Simulation summary

Compound, Space group, System, Method, Atomic volume [Å³/atom]
LiNaTe2Zn, "P3m1, no. 156", -, DFT (PBEsol), 25.6
Br6PRb, "C2/m, no. 12", -1.5% biaxial strain in the (001) plane, DFT (PBEsol), 32.8